We ran PET-OMat-S (machine-learned potential) on MoGaO3 [C2/c] (remark: not the ground state) and found that its minimum optical phonon frequency ω_min at the Γ point (imaginary modes negative) is 87.43 cm^-1. When the Mg-Pd-Au-Zn compound MgPdAuZn [F-43m, #216] is calculated with PET-OMat-S (machine-learned potential), the minimum optical phonon frequency ω_min at the Γ point (imaginary modes negative) is 85.92 cm^-1. We ran PBEsol on Mg4RhPd2Au [R-3m] and found that its minimum optical phonon frequency ω_min at the Γ point (imaginary modes negative) is 78.36 cm^-1. When Cd5SSeTe3 [R3m] is calculated with PET-OMat-S (machine-learned potential), the minimum optical phonon frequency ω_min at the Γ point (imaginary modes negative) is 21.25 cm^-1.